Calculated properties

We ran GGA-PBEsol on KRbMg₃GeP₄ (P2) (-2.4% strain applied along the [001] axis) and found that its lowest optical phonon at the zone centre (negative if imaginary) is 58.12 cm⁻¹.
When hexagonal Mn3Ge (P63/mmc) (+0.8% biaxial strain in the (0001) plane) is calculated with PET-OMat-S (machine-learned potential), the lowest optical phonon at the zone centre (negative if imaginary) is 106.2 cm⁻¹.